{"formula": "the reaction Ru(Me-amd)2(CO)* → Ru(Me-amd)(CO)* + Me-amd* on Ru(10-15)", "case": "Me-amd: N,N'-dimethylacetamidinate", "xc": "optB88-vdW//rev-vdW-DF2", "remark": "this method puts whole depositions too far uphill", "surface reaction energy ΔE, each adsorbate in its own cell [eV]": -0.59}